[DFT-PBE] NaClF2 [I-4m2]: ρ_calc = 1.66 g/cm³, E_hull (compound itself excluded from the hull) = 15 meV/atom, cohesion energy = 2.79 eV atom⁻¹
[DFT-PBE] Li10Be2O7 [P-1]: ρ_calc = 2.07 g/cm³, E_hull (compound itself excluded from the hull) = 31 meV/atom, cohesion energy = 4.39 eV atom⁻¹
[DFT (r2SCAN)] Sr2ScPaO6 [Fm-3m], NM calculation: ρ_calc = 6.03 g/cm³, cohesion energy = 6.66 eV atom⁻¹
[r2SCAN+U] Rb2Co2O5 [Cmce]: ρ_calc = 3.42 g/cm³
[r2SCAN+D4] LaAu3S3 [P6322], NM calculation: ρ_calc = 8.58 g/cm³
[DFT (r2SCAN)] KHgSb [P63/mmc]: ρ_calc = 5.78 g/cm³, E_hull (compound itself excluded from the hull) = -56 meV/atom, cohesion energy = 1.75 eV atom⁻¹, density of states at the Fermi energy = 0.03 per eV per atom
[r2SCAN+U] Ni2AlSbO6 [R3]: ρ_calc = 6.03 g/cm³, E_hull (compound itself excluded from the hull) = 34 meV/atom
[r2SCAN+rVV10] Li2CuVS4 [P-42m]: ρ_calc = 2.57 g/cm³, E_hull (compound itself excluded from the hull) = 43 meV/atom, cohesion energy = 4.11 eV atom⁻¹
[DFT (r2SCAN)] K3TaS4 [I-43m]: ρ_calc = 3.04 g/cm³, E_hull (compound itself excluded from the hull) = 34 meV/atom, cohesion energy = 4.25 eV atom⁻¹
[DFT (r2SCAN)] Li4GeO4 [Pc]: ρ_calc = 3.64 g/cm³, E_hull (compound itself excluded from the hull) = 126 meV/atom, cohesion energy = 4.42 eV atom⁻¹
[DFT (r2SCAN)] FeGa3 [P42/mnm]: ρ_calc = 7.08 g/cm³, E_hull (compound itself excluded from the hull) = -18 meV/atom, cohesion energy = 3.40 eV atom⁻¹
[DFT (r2SCAN)] AgTa(BO3)2 [R-3]: ρ_calc = 6.00 g/cm³, E_hull (compound itself excluded from the hull) = 40 meV/atom, cohesion energy = 6.42 eV atom⁻¹